[r²SCAN with HSE06 band edges] Y2Mo4O15 (space group P21/c), Nb on Mo's site, site 4e at 0.12 0.1 0.16, in the growth that favours it most: E_f(q = +2, E_F = E_VBM) = 0.12 eV, E_f(q = 0, E_F = E_VBM) = 2.49 eV, E_f(q = -1, E_F = E_VBM) = 4.02 eV
[r²SCAN+rVV10 with HSE06 band edges] CdGa4Sb4Se (space group R3m), Mn on Ga's site, site 3a at 0 0 0.4, in the growth that favours it most (remark: further charges may be stable): E_f(q = -1, E_F = E_VBM) = 0.83 eV
[r²SCAN with HSE06 band edges] witherite (barium carbonate) (space group Pnma, No. 62), Ba(i), Δμ at the growth limit of lowest defect ΔH_f (remark: further charges may be stable): E_f(q = +2, E_F = E_VBM) = -3.80 eV
[r²SCAN with HSE06 band edges] Ba2Y2O5 (space group C2/m), Y on Ba's site, in the growth that favours it most (remark: further charges may be stable): E_f(q = +1, E_F = E_VBM) = -2.75 eV, E_f(q = 0, E_F = E_VBM) = 1.56 eV
[r²SCAN with HSE06 band edges] Na2Ba2UO2S4 (space group P-1), F on S's site, site 2i at 0.32 0.66 0.82, in the growth that favours it most (remark: further charges may be stable): E_f(q = +1, E_F = E_VBM) = -0.66 eV, E_f(q = 0, E_F = E_VBM) = 0.67 eV
[r²SCAN with HSE06 band edges] Ag2VO6As (space group P-1, No. 2), Mo(V), Δμ at the growth limit of lowest defect ΔH_f (remark: further charges may be stable): E_f(q = +1, E_F = E_VBM) = -1.24 eV, E_f(q = 0, E_F = E_VBM) = 0.79 eV
[r²SCAN with HSE06 band edges] PbAs2O6 (space group P-31m, No. 162), W(As), Δμ at the growth limit of lowest defect ΔH_f: E_f(q = +1, E_F = E_VBM) = -0.78 eV, E_f(q = 0, E_F = E_VBM) = 1.56 eV, E_f(q = -1, E_F = E_VBM) = 4.94 eV
[r²SCAN with HSE06 band edges] BiYO3 (space group R3c, No. 161), Fe(Y), Δμ at the growth limit of lowest defect ΔH_f (remark: further charges may be stable): E_f(q = +3, E_F = E_VBM) = -1.57 eV, E_f(q = +2, E_F = E_VBM) = -1.68 eV, E_f(q = +1, E_F = E_VBM) = -0.51 eV, E_f(q = 0, E_F = E_VBM) = 0.64 eV
[r²SCAN with HSE06 band edges] rutile SnO2 (space group P42/mnm), interstitial Si, in the growth that favours it most (remark: further charges may be stable): E_f(q = +2, E_F = E_VBM) = -0.71 eV
[r²SCAN+rVV10 with HSE06 band edges] RbCdCl3 (space group Pnma), Mn on Cd's site, in the growth that favours it most: E_f(q = 0, E_F = E_VBM) = 0.04 eV
[r²SCAN with HSE06 band edges] open-framework Si (Si24) (space group Cmcm), B on Si's site, site 8f at 0 0.03 0.09, in the growth that favours it most: E_f(q = 0, E_F = E_VBM) = 1.34 eV, E_f(q = -1, E_F = E_VBM) = 1.38 eV
[r²SCAN with HSE06 band edges] monoclinic aluminum niobate, Ti(Nb), Δμ at the growth limit of lowest defect ΔH_f: E_f(q = +2, E_F = E_VBM) = -0.22 eV, E_f(q = 0, E_F = E_VBM) = 1.91 eV, E_f(q = -1, E_F = E_VBM) = 3.24 eV
[r²SCAN with HSE06 band edges] AlN (aluminum nitride) (space group F-43m, No. 216), Al(N), Δμ at the growth limit of lowest defect ΔH_f (remark: further charges may be stable): E_f(q = +4, E_F = E_VBM) = -2.65 eV, E_f(q = +3, E_F = E_VBM) = -0.60 eV
[r²SCAN with HSE06 band edges] β-Ge3N4 (space group P63/m), S on N's site, site 6h at 0.33 0.3 0.25, in equilibrium with the phases into which the crystal would decompose (remark: further charges may be stable): E_f(q = +1, E_F = E_VBM) = 0.08 eV
[r²SCAN+rVV10 with HSE06 band edges] In4As3P (space group P-43m), Ni on In's site, in the growth that favours it most (remark: further charges may be stable): E_f(q = 0, E_F = E_VBM) = 2.06 eV, E_f(q = -1, E_F = E_VBM) = 2.40 eV, E_f(q = -2, E_F = E_VBM) = 3.66 eV
[r²SCAN with HSE06 band edges] Ag2BaS2 (space group P-3m1, No. 164), Gd(Ag), Δμ at the growth limit of lowest defect ΔH_f (remark: further charges may be stable): E_f(q = +2, E_F = E_VBM) = 0.12 eV, E_f(q = +1, E_F = E_VBM) = 2.03 eV
[r²SCAN with HSE06 band edges] SrSnP2O8 (space group C2/c, No. 15), Sb(Sn), Δμ at the growth limit of lowest defect ΔH_f: E_f(q = 0, E_F = E_VBM) = 1.16 eV
[r²SCAN+rVV10 with HSE06 band edges] orthorhombic bismuth sulfide, Cl(S), growth environment most conducive to this defect, lattice site 4c (0.21, 0.25, 0.31) (remark: further charges may be stable): E_f(q = -1, E_F = E_VBM) = 2.44 eV
[r²SCAN with HSE06 band edges] Y3ScO6 (space group Cmc21), interstitial O, in the growth that favours it most: E_f(q = +2, E_F = E_VBM) = 0.64 eV
[r²SCAN with HSE06 band edges] Mg2SiO4 (space group Fd-3m), Al on Mg's site, in the growth that favours it most (remark: further charges may be stable): E_f(q = +1, E_F = E_VBM) = -3.66 eV, E_f(q = 0, E_F = E_VBM) = 2.82 eV
[r²SCAN with HSE06 band edges] ferroelectric orthorhombic hafnium oxide, Cr(Hf), Δμ at the growth limit of lowest defect ΔH_f: E_f(q = +2, E_F = E_VBM) = -0.95 eV, E_f(q = +1, E_F = E_VBM) = -0.01 eV, E_f(q = 0, E_F = E_VBM) = 1.43 eV, E_f(q = -1, E_F = E_VBM) = 3.43 eV, E_f(q = -2, E_F = E_VBM) = 7.91 eV, E_f(q = -3, E_F = E_VBM) = 13.90 eV
[r²SCAN with HSE06 band edges] zinc-blende silicon carbide, B(i), Δμ at the growth limit of lowest defect ΔH_f (remark: further charges may be stable): E_f(q = +3, E_F = E_VBM) = 1.16 eV, E_f(q = +2, E_F = E_VBM) = 2.55 eV, E_f(q = +1, E_F = E_VBM) = 4.25 eV, E_f(q = 0, E_F = E_VBM) = 6.44 eV
[r²SCAN with HSE06 band edges] TiGeO4 (space group P21/c), Nb on Ti's site, in the growth that favours it most (remark: further charges may be stable): E_f(q = +1, E_F = E_VBM) = -2.35 eV, E_f(q = 0, E_F = E_VBM) = 0.53 eV, E_f(q = -1, E_F = E_VBM) = 4.69 eV
[r²SCAN with HSE06 band edges] Ga3AlP4 (space group I-42m), interstitial Ga, in the growth that favours it most: E_f(q = +3, E_F = E_VBM) = 0.76 eV